Calculated properties

the elementary step Ru(CH2CHCH2)* + O* → Ru(CH2CCH2)* + OH* on Ru(0001) was studied in harmonic transition-state theory on optB88-vdW//rev-vdW-DF2 (remark: the same calculation in rev-vdW-DF2 missed its lab check on barriers), where its log10 of the forward rate coefficient in s⁻¹ per surface site at 200 °C, for unit coverages of the reactants equals -6.5, its log10 of the forward rate coefficient in s⁻¹ per surface site at 300 °C, for unit coverages of the reactants equals -3.2, its log10 of the forward rate coefficient in s⁻¹ per surface site at 400 °C, for unit coverages of the reactants equals -0.9 and its log10 of the site-normalized backward rate constant in s⁻¹ at unit coverages, 300 °C equals 3.5.